| compound | system | method | remark | result |
|---|---|---|---|---|
| non-crystalline HfO2 with an areal fluorine density of 6.7 atoms nm⁻² | reaction F* + MoO2Cl2 → MoO2FCl2* (bound by one of its O in the place of that F), 1.19 nm² cell, gas at 10 Pa | transition-state theory on r²SCAN+rVV10 | this method missed its lab check on sticking probabilities; a lower path may exist; includes a rearrangement of the surface; one patch of a glass that a learned potential made; the slab has a lower form; with estimated vibrations | log10 of the prefactor of the reaction from the adsorbed state in s⁻¹ at 250 °C 12.9; log10 of the first-order rate constant for reaction of the adsorbed species, in s⁻¹, at 250 °C 1.9 |
| dried amorphous SiO2, with strained, exposed Si and 1.4 free OH per nm² | bis(ethylcyclopentadienyl)ruthenium adsorbed on a full inhibitor layer of (dimethylamino)trimethylsilane (bound by SiMe3(NMe2) → SiC3H9* + C2H6N*; 0.7 per nm²), 1.45 nm² cell, gas at 10 Pa | transition-state theory on r²SCAN+rVV10 | not checked against measurements; one patch of a glass that a learned potential made; the slab has a lower form; with estimated vibrations | log₁₀ of the equilibrium fractional surface coverage of the undissociated molecule at 250 °C, reactions excluded -5.1 |
| pristine TiN(100) | reaction [C6H6N]* + NiCp2 → C5H5* + [C6H6N]Ni(C5H5) (NiCp2 = bis(cyclopentadienyl)nickel) at a full inhibitor layer of aniline (bound by aniline → C6H6N* + ½ H2; 4.5 per nm²), 1.78 nm² cell | r²SCAN+rVV10 | not checked against measurements; a structure isn't fully relaxed; from a constrained structure, not a true saddle | saddle-point energy relative to the isolated reactants 3.80 eV |
| bare W(110) | WOCl4 adsorbed on a full inhibitor layer of aniline (bound by aniline → C6H6N* + ½ H2; 2.7 per nm²), 1.48 nm² cell, gas at 10 Pa | transition-state theory on r²SCAN+rVV10 | not checked against measurements; each molecule is taken to wait as the bound ion; the adsorbed precursor is ionized, so this holds only at about one per cell; with estimated vibrations | log₁₀ of the equilibrium fractional surface coverage of the undissociated molecule at 400 °C, reactions excluded 0.0 |
| clean (10-10) facet of Ru | reaction Ru(EtCp)2 → C14H17Ru* + H* (by C-H scission; Ru(EtCp)2 = bis(ethylcyclopentadienyl)ruthenium) at a full inhibitor layer of (dimethylamino)trimethylsilane (bound by SiMe3(NMe2) → SiC5H14N* + ½ H2; 2.2 per nm²), less one molecule per cell,, 0.92 nm² cell | optB88-vdW//r²SCAN+rVV10 | not checked against measurements; crowded by its periodic images; its electronic state is in doubt; r2SCAN+rVV10's magnetism here may be an artefact | energy barrier with respect to the adsorbed state 0.88 eV |
| bare Cu(111) | SiH3(NSi2H6) adsorbed on a full inhibitor layer of aniline (bound by aniline → C6H6N* + ½ H2; 5.4 per nm²), 1.48 nm² cell, gas at 10 Pa | transition-state theory on rev-vdW-DF2//r²SCAN+rVV10 | not checked against measurements; with estimated vibrations | log₁₀ of the equilibrium fractional surface coverage of the undissociated molecule at 250 °C, reactions excluded -9.6 |